compound  space group  case  method  result
BPN2  Pmn21, no. 31  temperature: 300, bands: hse06, carriers: holes, doping: 19  perturbation theory (r2SCAN)  high-frequency dielectric constant used as input to AMSET 5.3
Ac2Cu  R-3m  -  PBE  ΔHf -0.07 eV/atom
Ta2MoB2  P4/mbm  -  PBEsol  PBEsol (∂P/∂T)_V at 300 K 4.20 MPa/K; PBEsol magnitude of the mean linear thermal expansivity at T = 300 K 4.8 ppm/K
InSnSeBr  P4/nmm, no. 129  -  r2SCAN  CBM effective mass 0.21 m0
Sr3SnS4  R3m, no. 160  -  r2SCAN+rVV10  electron DOS mass 0.96 m0; effective electron mass mn* in the direction of lowest mass 0.45 m0; maximum directional electron effective mass 0.46 m0; interband spacing to the next-higher band at the electron band edge 0.08 eV; valence-band DOS effective mass 0.21 m0; hole effective mass in the lightest direction 0.19 m0
Ra4AuHg2Tl  R-3m, no. 166  -  PBEsol  total magnetic moment per atom 0.00 μ_B/atom
Dy3Sc2S6  C2/m, no. 12  -  r2SCAN  cell volume per atom 21.3 Å^3/atom
CsNiI3  P63/mmc, no. 194  -  r2SCAN+rVV10  density ρ 5.20 g cm⁻³; E_hull (compound itself excluded from the hull) 3 meV per atom; atomisation energy per atom 2.93 eV/atom